r2SCAN+rVV10 predicts that Bi$_2$Sn$_5$S$_8$ (P$\bar{3}$m1) has an optical absorption per unit volume of a small spherical particle in water between 400 and 700 nm of 7.7 μm²/μm³ and an optical absorption per unit volume of a small spherical particle in water between 700 and 1350 nm of 2.2 μm²/μm³.